Within GGA-PBEsol, Ga<sub>7</sub>N<sub>2</sub>P<sub>4</sub>As in No. 160 is found to have a softest optical mode frequency at q = 0 (negative if unstable) of 41.65 1/cm.

Within r²SCAN, NbAu2 in P6/mmm is found to have a softest optical mode frequency at q = 0 (negative if unstable) of 58.36 1/cm.

Mo<sub>2</sub>W in No. 227 (at the lattice parameters of WCr<sub>2</sub>) was studied in GGA-PBEsol, where its softest optical mode frequency at q = 0 (negative if unstable) equals 136.1 1/cm.

Within r²SCAN, Ba2Ag in I4/mmm is found to have a softest optical mode frequency at q = 0 (negative if unstable) of 49.48 1/cm.

Al<sub>5</sub>Ga<sub>3</sub>P<sub>8</sub> in No. 160 was studied in r²SCAN, where its softest optical mode frequency at q = 0 (negative if unstable) equals 45.88 1/cm, its lattice thermal conductivity at 300 K, averaged over x, y and z equals 44.88 W m-1 K-1, its lattice thermal conductivity perpendicular to the c axis at 300 K equals 52.77 W m-1 K-1, its κ<sub>ph</sub> ∥ c at 300 K equals 29.11 W m-1 K-1 and its lattice thermal conductivity (κ<sub>xx</sub> + κ<sub>yy</sub> + κ<sub>zz</sub>)/3 at 300 K with one isotope per element equals 45.78 W m-1 K-1.

NaO in No. 12 was studied in r²SCAN, where its softest optical mode frequency at q = 0 (negative if unstable) equals 92.83 1/cm, its orientationally averaged electronic relative permittivity ε<sub>r</sub>,∞ equals 2.317 and its directionally averaged long-wavelength refractive index equals 1.522.

CuLaGe<sub>2</sub> in No. 166 was studied in GGA-PBEsol, where its softest optical mode frequency at q = 0 (negative if unstable) equals 102.6 1/cm, its ab-plane electron-phonon resistivity at 300 K equals 29.04 uOhm cm, its c-axis ρ<sub>e</sub>-ph at 300 K equals 57.63 uOhm cm, its electron-phonon coupling constant λ equals 0.304 and its electron mean free path at 300 K equals 10.11 nm.

Within GGA-PBEsol, ZnSbS in Pmn21 is found to have a softest optical mode frequency at q = 0 (negative if unstable) of 38.30 1/cm.

Pd<sub>3</sub>S in No. 63 was studied in HSE, where its softest optical mode frequency at q = 0 (negative if unstable) equals 72.27 1/cm.

Within GGA-PBEsol, Mn2RhIn in F-43m (remark: not the ground state) is found to have a softest optical mode frequency at q = 0 (negative if unstable) of 147.6 1/cm.

Within GGA-PBEsol, Al<sub>2</sub>Zn<sub>2</sub>La in No. 139 is found to have a softest optical mode frequency at q = 0 (negative if unstable) of 92.14 1/cm.

ZnAgAu<sub>2</sub>Zr<sub>2</sub>Mg<sub>2</sub> in No. 115 was studied in PET-MAD-S 1.6 (machine-learned potential), where its softest optical mode frequency at q = 0 (negative if unstable) equals 23.13 1/cm.